{"formula": "ordered Ba₀.₅Sr₀.₅Si₂", "sg": "P2/m", "case": "Ba-site Rb, 1 of 4 replaced", "xc": "DFT (PBEsol)", "electronic density of states near the Fermi level (within about 0.4 eV) [states/eV per atom]": 0.292}
{"formula": "VTi₃Si₄", "sg": "Pmmm", "xc": "DFT-LDA", "electronic density of states near the Fermi level (within about 0.4 eV) [states/eV per atom]": 0.656}
{"formula": "lutetium nickel borocarbide", "sg": "I4/mmm", "case": "Ni-site Fe, x_Fe = 25%", "xc": "r2SCAN meta-GGA", "electronic density of states near the Fermi level (within about 0.4 eV) [states/eV per atom]": 0.241}
{"formula": "MnP-type platinum silicide", "xc": "DFT (PBEsol)", "electronic density of states near the Fermi level (within about 0.4 eV) [states/eV per atom]": 0.239}
{"formula": "IrGa3", "sg": "P42/mnm", "xc": "DFT (PBEsol)", "electronic density of states near the Fermi level (within about 0.4 eV) [states/eV per atom]": 0.203}
{"formula": "monoclinic barium bismuthate", "sg": "C2/m", "xc": "DFT (PBEsol)", "electronic density of states near the Fermi level (within about 0.4 eV) [states/eV per atom]": 0.085}
{"formula": "Re2Al", "sg": "I4/mmm", "case": "neutral Al-on-Re antisite, 27-atom cell", "xc": "DFT (PBEsol)", "electronic density of states near the Fermi level (within about 0.4 eV) [states/eV per atom]": 0.428}
{"formula": "L12 Au₃Pt", "sg": "Pm3̄m", "case": "neutral native Au interstitial, 32-atom host supercell", "xc": "DFT (PBEsol)", "remark": "doubtful", "electronic density of states near the Fermi level (within about 0.4 eV) [states/eV per atom]": 0.413}
{"formula": "ordered Ta₁.₅Nb₁.₅VN₄", "sg": "P3m1", "case": "N-site B (site 7 of 8), x_B = 4.17%", "xc": "DFT (PBEsol)", "electronic density of states near the Fermi level (within about 0.4 eV) [states/eV per atom]": 0.225}
{"formula": "thorium hexaboride", "sg": "Pm3̄m", "case": "neutral vacant B site, 28-atom host supercell", "xc": "AM05", "electronic density of states near the Fermi level (within about 0.4 eV) [states/eV per atom]": 0.186}
{"formula": "Hf₄CN₃", "sg": "Pm3̄m", "xc": "DFT (PBE)", "electronic density of states near the Fermi level (within about 0.4 eV) [states/eV per atom]": 0.260, "mixing enthalpy with respect to Fm3̄m HfN and Fm3̄m HfC [meV atom⁻¹]": -47.57}
{"formula": "Pt₂B", "sg": "P6₃/mmc", "case": "Pt-site Ir, x_Ir = 25%", "xc": "WC", "electronic density of states near the Fermi level (within about 0.4 eV) [states/eV per atom]": 0.501}
{"formula": "In2GaSb3", "sg": "P3m1", "case": "neutral Ga-on-In antisite (site 1 of 2), 24-atom cell", "xc": "DFT (PBEsol)", "remark": "doubtful", "electronic density of states near the Fermi level (within about 0.4 eV) [states/eV per atom]": 0.061}
{"formula": "LaB₁₂Pb", "sg": "P4/mmm", "case": "neutral vacant B site (site 1 of 3), 28-atom host supercell", "xc": "DFT (PBE)", "electronic density of states near the Fermi level (within about 0.4 eV) [states/eV per atom]": 0.154}
{"formula": "AuLi₂P", "sg": "P6₃/mmc", "case": "Li-site Cd, 1 of 16 replaced", "xc": "DFT (PBE)", "electronic density of states near the Fermi level (within about 0.4 eV) [states/eV per atom]": 0.136}
{"formula": "W₄Nb", "sg": "I4/mmm", "case": "neutral W-on-Nb antisite defect, 25-atom host supercell", "xc": "r2SCAN meta-GGA", "electronic density of states near the Fermi level (within about 0.4 eV) [states/eV per atom]": 0.380}
{"formula": "TaSi₄C₅", "sg": "P3m1", "case": "C-site B (site 5 of 5), 1 of 20 replaced", "xc": "GFN1-xTB (tight binding)", "electronic density of states near the Fermi level (within about 0.4 eV) [states/eV per atom]": 0.255}
{"formula": "La₄Sb₃", "sg": "I4̄3d", "xc": "DFT (PBE)", "electronic density of states near the Fermi level (within about 0.4 eV) [states/eV per atom]": 0.849}
{"formula": "NiAs-type NiTe", "sg": "P63/mmc", "case": "neutral B interstitial, under +0.5% of biaxial strain in the (0001) plane, 32-atom cell", "xc": "r2SCAN meta-GGA", "electronic density of states near the Fermi level (within about 0.4 eV) [states/eV per atom]": 0.593}
{"formula": "Si₂CGe", "sg": "Pmn2₁", "case": "Si-site Ga (4-fold site), 1 of 16 replaced", "xc": "DFT (PBEsol)", "electronic density of states near the Fermi level (within about 0.4 eV) [states/eV per atom]": 0.159}
{"formula": "CoNiSn4", "sg": "P4/mmm", "case": "Fe substituting for Ni, 1 in 4", "xc": "DFT (PBEsol)", "electronic density of states near the Fermi level (within about 0.4 eV) [states/eV per atom]": 0.485}
{"formula": "NbTiN₂", "sg": "Pmm2", "case": "N-site C (next to 4 Nb and 2 Ti), x_C = 12.5%", "xc": "DFT (PBEsol)", "electronic density of states near the Fermi level (within about 0.4 eV) [states/eV per atom]": 0.614}
{"formula": "Ni3Cd2Sn2", "sg": "C2/m", "xc": "DFT (PBEsol)", "electronic density of states near the Fermi level (within about 0.4 eV) [states/eV per atom]": 0.609}
{"formula": "Pb2CSe2", "sg": "I-4m2", "xc": "r2SCAN+rVV10", "electronic density of states near the Fermi level (within about 0.4 eV) [states/eV per atom]": 0.210}